Formula  Space group  System  Theory  Result
SnAu<sub>5</sub>Y<sub>6</sub> (010)  No. 65  d<sub>slab</sub> = 22.8 Å  LDA  density of states within about 0.2 eV of the Fermi level 0.691 states/eV per atom
SnPd<sub>8</sub>Pt<sub>2</sub> (001)  No. 12  d<sub>slab</sub> = 17.8 Å  MACE-MPA-0 (machine-learned potential)  surface energy 1.80 J/m2
LiAgF2  P4/mmm  -  PET-MAD-S 1.6 (machine-learned potential)  energy of mixing from LiF and AgF in the Fm-3m structure 218.7 meV/atom
Mo4BSi  P4/mcc  (101) surface, 9.2 Å film  HSE  calculated band gap 0.00 eV